cubic Th3ScAs4 [Pm-3m] by GGA-PBEsol -> bulk modulus K 103 GPa
Ti2HfCN2 [P-3m1] by SevenNet-l3i5 (machine-learned potential) -> bulk modulus K 231 GPa